Computed values

With PBE+D4, we obtain for GaIn4Sb5 [Imm2] a heat of formation of -0.06 eV/atom.

With HSE06, we obtain for Sb4Se3Te3 [C2/m] (remark: doubtful: the step to a band edge, which was taken from another method's bands, may not hold here) a calculated bandgap of 0.00 eV. When Sb2Se1.5Te1.5 (alloy) is measured, the optical gap is 0.09 eV (optical properties).